DFT (PBEsol) run on orthorhombic HfTiSiGe [Pmmm] finished: DOS near E_F (about ±0.2 eV) = 0.527 states/eV per atom
WC run on tetragonal TiCu [P4/nmm], -3% (001) biaxial strain finished: DOS near E_F (about ±0.2 eV) = 0.558 states/eV per atom, mean magnitude of the group velocity on the Fermi surface = 4.294 10⁵ m/s